DFT results

Compound, System, Theory, Remark, Magnitude of the vacuum-level step across the film [eV]
"substrate-free Hf0.5Zr0.5O2 film 8 cation layers thick, cut parallel to the (001) plane of the tetragonal P42/nmc crystal", "indices defined for lattice constants 3.6, 3.6, 5.2 Å, hafnium and zirconium occupying alternate planes, double-sided adsorption with 2 H2O per side in a 26 Å² cell", LDA on r2SCAN+rVV10 geometries, not checked against measurements; it may have no barrier to the lower form; sensitive to the arrangement of H; only metastable, 0.78